With LDA, we obtain for TaNb₂Mo₅ in I4/mmm a density of states within about 0.2 eV of the Fermi level of 0.540 states/eV per atom.

Calculations on Ir2CuAl4 in R-3m with HSE06 yield a density of states within about 0.4 eV of the Fermi level of 0.212 states/eV per atom.

With MACE-MPA-0 (machine-learned potential), we obtain for a (11-20) slab of AcTlSe₂ in R-3m (film 13.5 angstroms in thickness) a surface energy of 0.56 J/m².

With HSE06, we obtain for the (100) surface of BaLaFeO4 in I4mm (5.6 Å film) an electron affinity of 2.23 eV.

Calculations on the (100) surface of Ca2MgPt2 in Immm (8.6 Å film) with HSE06 (remark: doubtful) yield a density of states within about 0.2 eV of the Fermi level of 0.356 states/eV per atom.

Calculations on a (11-20) slab of Nb₄C₂SiGe in P-6m2 (film 6.4 angstroms in thickness) with HSE06 yield a calculated band gap of 0.00 eV.

Calculations on Na₃Sr₃AsPSb in P-6 with HSE06 yield a hole mass (harmonic mean over directions) of 0.366 m_e and an energy of mixing from Na3Sr3P2Sb and Na3Sr3As2Sb in the P-62m structure of 0.776 meV/atom.

Calculations on Cd4HgO5 in C2/m with LDA yield a calculated band gap of 0.00 eV.

Calculations on NiCu in R-3m with r2SCAN yield a volume of 10.9 Å³ per atom.

With r2SCAN, we obtain for a (010) slab of CoNiSi₂ in Pmc2₁ (film 5.8 angstroms in thickness) a mean distance to the nearest neighbour of 2.207 Å, a distance between the film's outermost nuclei of 4.784 Å and a shortest distance between two atoms of 2.179 Å.

Calculations on Rb3KNa2Bi2 in P3m1 with r2SCAN yield a lattice constant a of 5.801 Å and a lattice constant c of 11.71 Å.

With r2SCAN, we obtain for the neutral Y(In) defect (site 2 of 2) in LaYIn₆ in P-6m2 (24-atom host supercell) a density of states within about 0.4 eV of the Fermi level of 0.425 states/eV per atom.

Calculations on Al₅GaSe₆ in Cm with rVV10 (remark: doubtful: it relaxed to a cell whose proportions differ from the given one's by over 8%) yield a formation energy of -0.70 eV per atom.

With r2SCAN, we obtain for Al₈NP₇ in P-4m2 a calculated widest gap near the Fermi level of 1.244 eV and a calculated gap between filled and empty levels of 1.244 eV.

Calculations on Zr₂Sn in Pnma with mTASK yield a density of states within about 0.4 eV of the Fermi level of 0.705 states/eV per atom.

Calculations on the neutral Va(Ru) defect (site 1 of 11) in Ru₁₅Rh in Amm2 (48-atom host supercell) with r2SCAN yield a density of states within about 0.4 eV of the Fermi level of 0.836 states/eV per atom.

Calculations on a neutral Hf vacancy in ScHfZr6 in Amm2 (32-atom cell, from the pure elements) with MACE-MPA-0 (machine-learned potential) yield a formation energy of 2.17 eV.

With HSE06, we obtain for PdAu5Cu4 in Cmmm a calculated band gap of 0.00 eV.

Calculations on Ca₄Zn₂Al in R-3m with r2SCAN yield a lattice constant a of 5.174 Å and a lattice constant c of 25.40 Å.

With PET-MAD-S 1.6+D3(BJ) (machine-learned potential), we obtain for Sn₄GeS₄Se₆ in Cm a volume of 24.2 Å³ per atom.

Calculations on Ge₄Si₉C in Cm with r2SCAN yield a density of states within about 0.4 eV of the Fermi level of 0.059 states/eV per atom.

Calculations on the (0001) surface of Mg6In8Ga in R-3 (12.2 Å film) with HSE12 (remark: doubtful: it includes the strain energy of another functional's geometry) yield a surface energy of 0.43 J/m².

Calculations on MgY₂Rh in P4/mmm with PBEsol yield a density of states within about 0.4 eV of the Fermi level of 0.794 states/eV per atom.

With HSE06, we obtain for a (001) slab of ScNbGe in P4/nmm (film 14.8 angstroms in thickness) a density of states within about 0.2 eV of the Fermi level of 0.741 states/eV per atom.

With SCAN+rVV10, we obtain for AlIn₂GaSe₂S₂ in Cm (remark: doubtful) a mean electron effective mass of 0.35 electron masses.

With r2SCAN, we obtain for a (11-20) slab of PtPd in P-6m2 (film 9.5 angstroms in thickness) a mean distance to the nearest neighbour of 2.642 Å, a distance between the film's outermost nuclei of 8.157 Å and a shortest distance between two atoms of 2.601 Å.

With r2SCAN+D3(BJ), we obtain for the neutral Al(As) defect (site 2 of 6) in GaAl₆As₆Sb in Cm (relative to the pure elements, supercell of 42 atoms) (remark: doubtful: it includes the strain energy of another functional's geometry) a formation energy of 4.07 eV.

With vdW-DF3-opt1, we obtain for the neutral Va(Ti) defect in Hf₅ZrTi₂N₄ in P1 (36-atom host supercell) a density of states within about 0.4 eV of the Fermi level of 0.541 states/eV per atom.

Calculations on RbSe in P-62m with r2SCAN yield a formation energy of -1.11 eV per atom.

With AM05, we obtain for In substituting for Zn (4-fold site) in CaZn3Al in I4mm (1 in 15) a density of states within about 0.4 eV of the Fermi level of 0.400 states/eV per atom.

With r2SCAN, we obtain for the (100) surface of Nb2CN in Imm2 (4.5 Å film) a density of states within about 0.2 eV of the Fermi level of 0.666 states/eV per atom.

Calculations on the S(O) defect (site 1 of 2) in MgMn₂SnO₆ in R3 (1 in every 24 substituted) with PBEsol+DMFT yield a largest lasting moment of a d shell in the paramagnet of 4.818 μB and a largest instantaneous moment of a d shell of 4.836 μB.